First-principles data

## diamond cubic elemental silicon, substitutional antimony impurity (Sb_Si), charge +1
r²SCAN results
distance of the antimony atom from its nominal lattice position: 0.01 Å

## amorphous InGaZnO4 (a-InGaZnO4), O atom (bonded to 2 In and 1 Zn at 2.01 to 2.06 Å), defect-free, quenched sample 7
LAK on r2SCAN geometries results
remark: such values missed their lab check; a learned potential made the glass
¹⁷O C_Q: 2.93 MHz

## initially clean β-Si3N4(10-10) with 0.8 N/nm² replaced by Cl (3 Cl per N), 1.32 nm² cell
RPBE//r2SCAN+rVV10 results
remark: a rebuilt layer, which a real surface needn't reach
vacuum-level shift ΔE_vac from the unmodified surface, with the slab-interior potential as reference: 0.00 eV

## gas-phase dissociative ionization e⁻ + pyrazole → C3H3N2⁺ (SMILES C1=C[N]N=C1) + H + 2 e⁻
B2GP-PLYP-D3(BJ)//ωB97X-D3(BJ) results
remark: this method's mean absolute error is over its lab check's limit
thermochemical threshold at 0 K: 14.07 eV

## gaseous HfCp(NMe2)3⁺, doublet, cation of: (cyclopentadienyl)tris(dimethylamido)hafnium
ωB97X-D3(BJ) results
minimum N-Hf-N angle: 102 degrees
maximum N–Hf–N valence angle: 110 degrees

## O vacancy occupied by a single H atom in amorphous In-Ga-Zn-O (In:Ga:Zn = 3:1:1), mean over sites, Fermi level at the conduction band minimum, against ½O2 and ½H2
HSE results
remark: a learned potential made the glass; not checked against measurements
formation energy of the defect in the +1 charge state: 2.67 eV

## the aqueous equilibrium [Fe(H2O)6]²⁺ + C6H4O2²⁻ ⇌ [Fe(C6H4O2)(H2O)4] + 2 H2O, ligand, in any protonation state: catecholate
ωB97M-V/C-PCM//B3LYP-D4 with no outer waters results
remark: the same calculation in ωB97M-V/SMD missed its lab check
log10 of the association constant at 25 °C: 32.6

## CoSi2 growth on the Si-terminated CoSi2(111) surface by thermal ALD with sequential pulses of Co(iPr-MeAMD)2 and then SiH3Cl, doses: 10 Pa for 2 s then 100 Pa for 10 s, with 5 s purges, iPr-amd: N,N'-diisopropylacetamidinate
a mean-field microkinetic model on r2SCAN+rVV10//rev-vdW-DF2 (worse than guessing on published processes) results
remark: this model missed its lab check; growth from the precursor alone may be false; the precursor already loosens a ligand as it lands; the model has no sink for the precursor's carbon, so any that stays limits growth; some by-products' volatility is assumed; the precursor may be bound too weakly, as this method favours another spin; saturation is unsure, as dense layers rebuild the surface; unlimited, CVD-like growth from an endless supply of gas, with solid C favoured
net growth per cycle (GPC) of Co at 400 °C: 0.75 atoms/nm²
net growth per cycle (GPC) of Si at 400 °C: 1.5 atoms/nm²